DFT results

Q: What does GGA-PBEsol give for Ni3Ir3GeSi5 (space group Pmm2, #25)?
A: The volume is 12.7 Å³ per atom.

Q: What does DFT-LDA give for Cd2Rb3Cl7 (001) (space group I4/mmm, #139) (film thickness 13.1 Å)?
A: The ionization potential is 6.09 eV.

Q: What does GAM give for SrMgZn2Si2 (space group C2/m)?
A: The density of states within about 0.4 eV of the Fermi level is 0.220 states/eV per atom.

Q: What does r2SCAN meta-GGA give for Pb on the In site (site 2 of 4) in AlIn4As3Sb2 (space group P1, #1) (1 out of 12)?
A: The lattice constant a is 4.374 Å, the lattice constant b is 6.196 Å, the lattice constant c is 11.76 Å, the mean distance from the doped site to its 4 nearest neighbours is 2.888 Å and the change in volume per atom is 1.392 %.

Task: estimate the GGA-PBEsol result for Cd3BeMg2Te6 (space group P3m1, #156).
Answer: energy of formation -0.47 eV per atom

Task: estimate the GGA-PBEsol result for Sn2InZr (space group P4/mmm, #123).
Answer: elastic constant C13 49.49 GPa, elastic constant C33 165.8 GPa, elastic constant C44 27.91 GPa, Poisson's ratio (Hill average) 0.317, longitudinal speed of sound in a polycrystal 3.931 km/s and transverse speed of sound in a polycrystal 2.035 km/s

Task: estimate the HSE06 hybrid DFT result for the (10-10) surface of Sc2ZrO (space group P63/mmc) (8.2 Å film) (remark: doubtful: it includes the strain energy of another functional's geometry).
Answer: surface energy 1.65 J/m²

Q: What does r2SCAN meta-GGA give for the (100) surface of Zr3Se2 (space group I4/mmm) (3.7 Å film)?
A: The density of states within about 0.2 eV of the Fermi level is 1.558 states/eV per atom.